DFT results

DFT (PBEsol) predicts that α-BeSO<sub>4</sub> (-1% biaxial strain in the (001) plane) has a c<sub>33</sub> of 98.41 GPa, a c<sub>44</sub> of 35.81 GPa, a strain energy of 0.528 meV/atom, a mean biaxial stress (tension positive) of -0.463 GPa, a ν<sub>VRH</sub> of 0.123 and a longitudinal wave velocity of the polycrystalline aggregate of 5.627 km/s.